First-principles data

gas-phase reaction WI6 + NH3 → WI5(NH2) + HI by ωB97M(2)//PBE0-D3(BJ) (remark: not checked against measurements) -> heat of reaction at 298 K (ΔH, negative if exothermic) 3.3 kJ mol⁻¹
gas-phase reaction SiH2(NHtBu)2 → SiH(NHtBu) + tBuNH2 by ωB97M-V//PBE0-D3(BJ) (remark: not checked against measurements) -> heat of reaction at 298 K (ΔH, negative if exothermic) 207.4 kJ mol⁻¹, reaction Gibbs free energy at 298 K and 1 bar 154 kJ mol⁻¹, reaction Gibbs free energy at 500 K and 1 bar 115 kJ mol⁻¹, reaction Gibbs free energy at 700 K and 1 bar 77 kJ mol⁻¹
gas-phase conversion of RhCl(PF₃)₂ to Rh(HCOO)(PF₃)₂ via protonolysis by HCOOH with release of HCl by r2SCAN-D4//ωB97X-D3(BJ) (remark: the same calculation in ωB97M-V missed its lab check on transition metals' reaction enthalpies) -> heat of reaction ΔH at 298 K -26.0 kJ mol⁻¹
the gas-phase reaction Ba(hfac)2 + H2O → Ba(OH)(hfac) + Hhfac, hfac: hexafluoroacetylacetonato by ωB97M(2)//PBE0-D3(BJ) (remark: not checked against measurements) -> heat of reaction at 298 K (ΔH, negative if exothermic) 134.6 kJ mol⁻¹
gas-phase reaction Al(iPr-amd)(CH3)2 → Al(CH3CH(CH3)NC(CH2)NCH(CH3)CH3)(CH3) + CH4, iPr-amd: N,N'-diisopropylacetamidinate by CCSD(T)//PBE0-D3(BJ) (remark: not checked against measurements) -> ΔH_rxn at 298 K 137.2 kJ mol⁻¹
gas-phase reaction WH2Cp2 → WHCp2 + H by r2SCAN+rVV10//PBE0-D3(BJ) (remark: not checked against measurements) -> ΔH_rxn at 298 K 303.9 kJ mol⁻¹
gas-phase reaction MoO2F2 → MoO2F + F by RPBE//PBE0-D3(BJ) -> ΔH_rxn at 298 K 547.6 kJ mol⁻¹
gas-phase reaction Al(N(CH3)2)2(Me-amd) → Al(N(CH3)2)(Me-amd) + N(CH3)2, Me-amd: N,N'-dimethylacetamidinate by r2SCAN+rVV10//PBE0-D3(BJ) (remark: not checked against measurements) -> ΔH_rxn at 298 K 361.9 kJ mol⁻¹
gas-phase reaction Pt(acac)2 + HF → PtF(acac) + Hacac, acac: acetylacetonato by ωB97M-V//PBE0-D3(BJ) (remark: not checked against measurements) -> heat of reaction at 298 K (ΔH, negative if exothermic) 190.7 kJ mol⁻¹, reaction Gibbs free energy at 298 K and 1 bar 166 kJ mol⁻¹, reaction Gibbs free energy at 500 K and 1 bar 148 kJ mol⁻¹, reaction Gibbs free energy at 700 K and 1 bar 130 kJ mol⁻¹
gas-phase reaction LaI3 + NH3 → LaI2(NH2) + HI by CCSD(T)//PBE0-D3(BJ) (remark: not checked against measurements) -> heat of reaction at 298 K (ΔH, negative if exothermic) 108.4 kJ mol⁻¹
Ru(CO)₃ + HCl → RuHCl(CO)₃ (gas phase, oxidative addition) by PBE0-D3(BJ)//ωB97X-D3(BJ) (remark: the same calculation in ωB97M-V missed its lab check on transition metals' reaction enthalpies) -> heat of reaction ΔH at 298 K -199.7 kJ mol⁻¹
gas-phase reaction InCl2(StBu) → InCl2(SH) + Me2C=CH2 by CCSD(T)//PBE0-D3(BJ) (remark: not checked against measurements) -> heat of reaction at 298 K (ΔH, negative if exothermic) 79.1 kJ mol⁻¹
the gas-phase ligand exchange WOCl4 + SiH(CH3)3 → WH(O)Cl3 + SiCl(CH3)3 by r2SCAN-D4//ωB97X-D3(BJ) (remark: not checked against measurements) -> heat of reaction ΔH at 298 K -29.0 kJ mol⁻¹
gas-phase reaction Al(N(CH3)2)(C2H5)2 → AlH(N(CH3)2)(C2H5) + C2H4 by ωB97M-V//PBE0-D3(BJ) (remark: this method missed its lab check) -> ΔH_rxn at 298 K 117.4 kJ mol⁻¹
the gas-phase reaction SiH2I2 → SiH2I + I by optB88-vdW//PBE0-D3(BJ) (remark: not checked against measurements) -> ΔH_rxn at 298 K 282.3 kJ mol⁻¹
the gas-phase reaction Ru(iPr-amd)2(CO)2 + H2 → RuH(iPr-amd)(CO)2 + HiPr-amd, iPr-amd: N,N'-diisopropylacetamidinato by r2SCAN-D4//PBE0-D3(BJ) (remark: not checked against measurements) -> heat of reaction at 298 K (ΔH, negative if exothermic) 70.1 kJ mol⁻¹
gas-phase reaction TeH(vinyl) → TeH2 + C2H2 by r2SCAN-D4//PBE0-D3(BJ) (remark: not checked against measurements) -> heat of reaction at 298 K (ΔH, negative if exothermic) 152.2 kJ mol⁻¹
silyl-transfer reaction MoCl₄ + SiHCl₃ → Mo(SiCl₃)Cl₃ + HCl in the gas phase by r2SCAN-D4//ωB97X-D3(BJ) (remark: not checked against measurements) -> heat of reaction ΔH at 298 K 77.7 kJ mol⁻¹
gas-phase reaction Mo(N(CH3)2)4 → Mo(N(CH3)2)3 + N(CH3)2 by RPBE//PBE0-D3(BJ) (remark: not checked against measurements) -> ΔH_rxn at 298 K 231.3 kJ mol⁻¹
gas-phase reaction MoO2 → MoO + O by r2SCAN-D4//PBE0-D3(BJ) (remark: not checked against measurements) -> ΔH_rxn at 298 K 642.4 kJ mol⁻¹
gas-phase reaction AlH2(CH3) → Al(CH3) + H2 by PBE0-D3(BJ) (remark: the same calculation in ωB97M-V missed its lab check) -> ΔH_rxn at 298 K 119.5 kJ mol⁻¹, ΔS_rxn (298 K, 1 bar) 96 J/(mol K)
gas-phase conversion of CuI to Cu(HCOO) via protonolysis by HCOOH with release of HI by CCSD(T)//ωB97X-D3(BJ) (remark: the same calculation in ωB97M-V missed its lab check on transition metals' reaction enthalpies) -> heat of reaction ΔH at 298 K 77.8 kJ mol⁻¹
metathesis reaction SiBr₄ + AlH₃ → SiHBr₃ + AlH₂Br in the gas phase by r2SCAN-D4//ωB97X-D3(BJ) (remark: not checked against measurements) -> heat of reaction ΔH at 298 K -85.1 kJ mol⁻¹
the gas-phase reaction MoH2Cp2 + Si(NH2)4 → MoH2(NHSi(NH2)3)Cp + CpH, second reactant: a molecular model of an amino group; surface modeled: silicon nitride by PBE0-D3(BJ)//ωB97X-D3(BJ) (remark: not checked against measurements; the new group bends back onto the metal, which a surface may not allow) -> heat of reaction ΔH at 298 K 149.2 kJ mol⁻¹